Computed values

formula, symmetry, system, method, result
Hf2NbAl, Cmcm, (221) surface, r2SCAN meta-GGA, surface energy 2.00 J/m²
ScSe6Zr, Pm, -, optB86b-vdW, formation energy -1.04 eV per atom
Ga5PdTh, P4/mmm, (112) surface plane, r2SCAN meta-GGA, surface energy 0.98 J/m²
GeMn4O24Sb4Sr7, P1, -, r2SCAN meta-GGA, largest atomic moment 3.25 μB; magnetisation 0.37 T; lead of parallel spins over the best other order 7 meV per magnetic atom